First-principles data

Formula; Space group; Case; Method; Workfunction [eV]
WNiBe intermetallic; Imma; (121)-oriented surface, spin polarisation off; r²SCAN; 4.74
Rh₃Cu₂Al₄ intermetallic; I4/mmm; (107)-oriented surface; r²SCAN; 4.78
calcium gold hydride (CaAuH); Cmcm; (021)-oriented surface; r²SCAN; 4.08
BiCuOTe(101) surface; P4/nmm; -; r²SCAN; 3.64
RhPdAl₂ intermetallic; Pmma; (112)-oriented surface; r²SCAN; 4.91
platinum bismuth antimonide (Pt₃Bi₂Sb); Cmcm; (100)-oriented surface; GGA-PBEsol; 4.45
BaPdGa₆ intermetallic; P4/mmm; (111)-oriented surface; r2SCAN+rVV10; 3.74
ZrW2B3; Cmcm; (041) surface; r²SCAN; 4.03